Simulation summary

According to DFT-LDA, trigonal Bi$_2$SbS$_3$ (space group P-3m1) (at 0.5 GPa) has a cell parameter a of 4.379 angstrom, a unit-cell edge length c of 8.248 angstrom, a density of 7.709 g/cm^3, a nearest-neighbor distance averaged over all atoms of 2.869 angstrom, a shortest Sb–X distance (X in the first shell) of 2.852 angstrom and a maximum distance from Sb to its first-shell neighbors of 2.852 angstrom.
According to DFT (PBEsol), WMnSrBaO6 (space group F-43m) (at 4 GPa) (remark: doubtful) has a cell parameter a of 7.868 angstrom, a density of 7.634 g/cm^3, a shortest O–X distance (X in the first shell) of 1.940 angstrom, a maximum distance from O to its first-shell neighbors of 1.993 angstrom and a volume change of -7.427 %.